DFT results

Calculations on a silicon vacancy close to the Si(001)/HfO2 interface (8.5 Å into the Si from interface 1, the upper (001) face of Si against HfO2, at a site bonded to 4 Si, Fermi level at the VBM of Si, against Si) with DFT (r2SCAN) (remark: one site in one model; the defect moves or rebonds away from this site; not converged with the cell's size; not checked against measurements) yield a defect formation energy in charge state -1 of 4.44 eV.
With HSE06 (relaxed in HSE06), we obtain for amorphous indium gallium zinc oxide (In:Ga:Zn = 1:3:6 in atomic ratio) with interstitial fluorine (at a site where it rests at charge -1 as a fluoride ion, with F bonded to Zn at 1.98 Å, Zn at 1.98 Å, Fermi level at the conduction band minimum, against ½F2) (remark: a learned potential made the glass; not checked against measurements; one site in one model) a formation energy in charge state -1 of -3.27 eV.